First-principles data

vdW-DF2 predicts that a neutral lanthanum-on-ruthenium antisite defect in RuNiLaGe$_{2}$ (I$\bar{4}$m2) (25-atom simulation cell) has a density of states within about 0.4 eV of the Fermi level of 0.569 states/eV per atom.
optB88-vdW gives Zr substituting for Sc (14-fold site) in Sc3VRu4 (P4/mmm) (1 in 12) (remark: doubtful) a density of states within about 0.4 eV of the Fermi level of 0.579 states/eV per atom.
HISS gives SnTi$_{3}$C (Cmcm) a density of states within about 0.4 eV of the Fermi level of 0.456 states/eV per atom.
WC predicts that a neutral Au-on-Ge antisite (next to 2 Au and 1 Ge) in Ba4Au5Ge3 (Cm) (36-atom cell) has a density of states within about 0.4 eV of the Fermi level of 0.420 states/eV per atom.
r2SCAN+SOC gives La4Bi2AsN2 (C2/m) a density of states within about 0.4 eV of the Fermi level of 0.250 states/eV per atom.
DFT-PBEsol gives indium replacing zinc in Zn$_{2}$Pd$_{9}$Hf (P4/mmm) (substituted fraction x = 1/4) a density of states within about 0.4 eV of the Fermi level of 0.755 states/eV per atom.
MS-PBEl gives Ca4IrPt (C2/c) a density of states within about 0.4 eV of the Fermi level of 0.432 states/eV per atom.
DFT-PBEsol predicts that FeIrCaGe$_{2}$ (I$\bar{4}$m2) has a density of states within about 0.4 eV of the Fermi level of 0.692 states/eV per atom, a spin polarisation near the Fermi level of -38.26 % and a largest spin moment on one atom of 0.774 μB.
r2SCAN+rVV10 predicts that Pd$_{7}$Co (Fm$\bar{3}$m) has a density of states within about 0.4 eV of the Fermi level of 0.951 states/eV per atom, a spin polarisation near the Fermi level of -43.78 % and a largest spin moment on one atom of 2.398 μB.
DFT-PBEsol predicts that the neutral molybdenum vacancy (site 2 of 2) in Mo$_{4}$W$_{3}$ (I4/mmm) (35-atom simulation cell) has a density of states within about 0.4 eV of the Fermi level of 0.574 states/eV per atom.
HISS gives Pb substituting for Al (site 1 of 2) in Ni9Al3C (P4/mmm) (16.7% Pb) (remark: doubtful: the average over energy may be far from the value at the Fermi level itself, and can even change the other way) a density of states within about 0.4 eV of the Fermi level of 0.323 states/eV per atom.
DFT (LDA) gives tin replacing magnesium in Pd$_{2}$PtY$_{3}$Mg$_{3}$ (P31m) (substituted fraction x = 1/9) a density of states within about 0.4 eV of the Fermi level of 0.693 states/eV per atom.
DFT-HSE06 gives manganese replacing vanadium (site 2 of 3) in IrV$_{7}$ (I4/mmm) (substituted fraction x = 1/28) a density of states within about 0.4 eV of the Fermi level of 0.675 states/eV per atom.
optB88-vdW predicts that Al$_{4}$Ga$_{3}$Ba$_{2}$Ge (P$\bar{4}$m2) has a density of states within about 0.4 eV of the Fermi level of 0.265 states/eV per atom.
AM05 gives Sn$_{3}$ZnPt$_{4}$Ca$_{2}$ (P$\bar{4}$m2) a density of states within about 0.4 eV of the Fermi level of 0.516 states/eV per atom.
DFT-PBEsol predicts that LaBa$_{2}$O$_{3}$ (C2/m) has a density of states within about 0.4 eV of the Fermi level of 0.263 states/eV per atom.
r2SCAN-L gives Ta substituting for Zr (site 1 of 2) in HfZr6In (P-6m2) (16.7% Ta) a density of states within about 0.4 eV of the Fermi level of 1.021 states/eV per atom.
DFT-PBEsol gives Al$_{3}$NiCoRu (P4mm) a density of states within about 0.4 eV of the Fermi level of 0.451 states/eV per atom.
DFT-PBEsol predicts that a neutral silver-on-gold antisite defect in ZnAgAu$_{2}$ (P4/mmm) (32-atom simulation cell) has a density of states within about 0.4 eV of the Fermi level of 0.259 states/eV per atom.
DFT-PBEsol predicts that Ca3LaNi8 (R3m) has a density of states within about 0.4 eV of the Fermi level of 0.772 states/eV per atom.
DFT-PBEsol gives antimony replacing selenium in famatinite-type Cu$_{3}$AsSe$_{4}$ (substituted fraction x = 1/16) a density of states within about 0.4 eV of the Fermi level of 0.400 states/eV per atom.
HSE12s predicts that TiZr$_{3}$N$_{4}$ (C2/m) has a density of states within about 0.4 eV of the Fermi level of 0.310 states/eV per atom.
DFT-r2SCAN predicts that gold replacing zinc (next to 9 Ni and 3 Zn) in Zn$_{4}$Ni$_{3}$ (P6$_{3}$/m) (substituted fraction x = 1/16) has a density of states within about 0.4 eV of the Fermi level of 0.580 states/eV per atom.
HISS gives a neutral Y vacancy (6-fold site) in Y4GaN3 (P63/mmc) (48-atom cell) (remark: doubtful) a density of states within about 0.4 eV of the Fermi level of 0.131 states/eV per atom.
DFT-PBEsol gives Sr2AsPF2 (Pm) (remark: doubtful: it relaxed to a cell whose proportions differ from the given one's by over 8%) a density of states within about 0.4 eV of the Fermi level of 0.156 states/eV per atom and an energy of mixing from SrAsF and SrPF in the Cmcm structure of 9.015 meV/atom.
DFT-r2SCAN predicts that the neutral tin vacancy (site 2 of 5) in Sn$_{5}$Ge$_{3}$Si$_{4}$ (Pm) (24-atom simulation cell) has a density of states within about 0.4 eV of the Fermi level of 0.230 states/eV per atom.
r2SCAN+SOC predicts that the neutral gold vacancy (site 1 of 2) in BiIn$_{10}$Au$_{4}$ (P$\bar{1}$) (30-atom simulation cell) has a density of states within about 0.4 eV of the Fermi level of 0.371 states/eV per atom.
HISS gives Sn$_{3}$Sc$_{4}$Y$_{2}$O$_{2}$ (I4/mmm) a density of states within about 0.4 eV of the Fermi level of 0.422 states/eV per atom.
optB86b-vdW predicts that potassium replacing titanium in C54 titanium disilicide (Fddd) (25% K doping) has a density of states within about 0.4 eV of the Fermi level of 0.518 states/eV per atom.
BLYP gives platinum replacing copper in BiCu$_{4}$Mg (F$\bar{4}$3m) (substituted fraction x = 1/16) a density of states within about 0.4 eV of the Fermi level of 0.325 states/eV per atom.
DFT-PBEsol gives a neutral Zn vacancy (6-fold site) in MgCu6Zn6 (P6/mmm) (39-atom cell) a density of states within about 0.4 eV of the Fermi level of 0.297 states/eV per atom.
DFT (LDA) gives gold replacing palladium in Al$_{2}$Pd (Pnma) (substituted fraction x = 1/8) a density of states within about 0.4 eV of the Fermi level of 0.246 states/eV per atom.